Calculated properties

cubic diamond (C), (Be_C + H_i) complex, charge 0, spin 1/2, about Cs symmetry, nucleus: C with 4 C at 1.50 to 1.56 Å, 1.5 Å from the atom with the most spin by r2SCAN on HSE06 geometries (remark: probably depends on the cell's size) → spin density integrated over the atom's Voronoi cell 0.009 electrons